Simulation summary

Task: estimate the MACE-MPA-0 (machine-learned potential) result for Ir1 Ru3(100) [Pmmn] (8.5 Å film).
Answer: surface energy per unit area 2.6 J m⁻²